First-principles data

MgNi2O4 (Imma) by r2SCAN+U => max. atomic moment 1.70 μ_B, μ0M 0.00 T, magnetic energy difference ΔE = E_other − EFM (lowest-energy other order) -4 meV per magnetic atom
PbBiMn2AlO8 (Cm) by r2SCAN+rVV10 => max. atomic moment 2.45 μ_B, μ0M 0.00 T, magnetic energy difference ΔE = E_other − EFM (lowest-energy other order) -5 meV per magnetic atom
KMnS2 (C2/c) by r²SCAN => max. atomic moment 3.31 μ_B, μ0M 0.00 T, magnetic energy difference ΔE = E_other − EFM (lowest-energy other order) -177 meV per magnetic atom
Cu8Ni4Fe3AlS16 (P-4) by r²SCAN (remark: the magnetic order is undecided) => max. atomic moment 3.33 μ_B, magnetic energy difference ΔE = E_other − EFM (lowest-energy other order) -3 meV per magnetic atom
ScHfC (Pnma) by r²SCAN => max. atomic moment 0.16 μ_B, μ0M 0.16 T, Fermi-level spin polarization magnitude 11 %
KMn4Ir2As2 (P4/mmm) by r²SCAN => max. atomic moment 3.53 μ_B, μ0M 0.00 T, Fermi-level spin polarization magnitude 0.00 %, magnetic energy difference ΔE = E_other − EFM (lowest-energy other order) -205 meV per magnetic atom
MoGa6Al7Sb6As7P (R3) by r2SCAN+rVV10 (remark: the magnetic order is undecided) => max. atomic moment 1.77 μ_B, μ0M 0.05 T, Fermi-level spin polarization magnitude 100 %, magnetic energy difference ΔE = E_other − EFM (lowest-energy other order) 3.2 meV per magnetic atom
Ce2TeI2 (R-3m) by r2SCAN+rVV10 (remark: the magnetic order is undecided) => max. atomic moment 1.14 μ_B, μ0M 0.15 T, Fermi-level spin polarization magnitude 55 %, magnetic energy difference ΔE = E_other − EFM (lowest-energy other order) 0.0 meV per magnetic atom
Co11Ga (P4/mmm) by r²SCAN => max. atomic moment 1.97 μ_B, μ0M 1.71 T, Fermi-level spin polarization magnitude 60 %, magnetic energy difference ΔE = E_other − EFM (lowest-energy other order) 26 meV per magnetic atom
Y3Ni8 (Im-3m) by r²SCAN => max. atomic moment 0.42 μ_B, μ0M 0.11 T, Fermi-level spin polarization magnitude 46 %, magnetic energy difference ΔE = E_other − EFM (lowest-energy other order) 4 meV per magnetic atom
NaCu4Rh8O16 (P-6m2) by r²SCAN (remark: the magnetic order is undecided) => max. atomic moment 0.19 μ_B, μ0M 0.10 T, Fermi-level spin polarization magnitude 78 %, magnetic energy difference ΔE = E_other − EFM (lowest-energy other order) 0.0 meV per magnetic atom
NaAg3Ru4O12 (R-3m) by r²SCAN => max. atomic moment 1.44 μ_B, μ0M 0.00 T, magnetic energy difference ΔE = E_other − EFM (lowest-energy other order) -74 meV per magnetic atom
CsTi9Al2Bi3 (P-3m1) by r2SCAN+rVV10 (remark: the magnetic order is undecided) => max. atomic moment 0.47 μ_B, μ0M 0.00 T, Fermi-level spin polarization magnitude 0.00 %, magnetic energy difference ΔE = E_other − EFM (lowest-energy other order) -2 meV per magnetic atom
Ca2Y4NiGaGe4 (P21/m) by r²SCAN => max. atomic moment 0.09 μ_B, μ0M 0.04 T, Fermi-level spin polarization magnitude 50 %
MgV4O8 (Imm2) by HSE => max. atomic moment 1.46 μ_B, μ0M 0.00 T, magnetic energy difference ΔE = E_other − EFM (lowest-energy other order) -11 meV per magnetic atom
Y4Fe2O9 (P21/c) by r2SCANh (remark: the magnetic order is undecided) => max. atomic moment 3.70 μ_B, μ0M 0.00 T, magnetic energy difference ΔE = E_other − EFM (lowest-energy other order) -78 meV per magnetic atom